{"compound": "Si0.5Ge0.5(100) with every Si–Ge dimer saturated by OH (on Si) and H (on Ge), adjacent dimers in a row oppositely oriented", "system": "surface O atom (bonded to Si, and to Ti of the adsorbate; level with the adsorbate-free surface's top heavy atom) beside the adsorbed product of the step O-H* + Ti(NMe2)4 → O-Ti(NMe2)3* + HNMe2, adsorption density 0.82 nm⁻²", "method": "r²SCAN+rVV10", "remark": "one random arrangement of the alloy; the product may have lower forms", "bond distance R(O–Si) [angstrom]": 1.61, "O–Ti(ads) bond length [angstrom]": 1.87}